DFT results

| Crystal | Space group | Method | Mean atomic volume [Å^3/atom] |
|---|---|---|---|
| Sr2HfTiO6 | P4mm | SevenNet-l3i5 (machine-learned potential) | 13.4 |
| MgCd2S2Se | P3m1 | PET-OMat-S (machine-learned potential) | 26.4 |
| orthorhombic ordered W0.5Mo0.5S2 | #59 | PBE+D3(BJ) | 17.3 |
| hexagonal As2Se3Y4 | #187 | DFT-r2SCAN | 27.8 |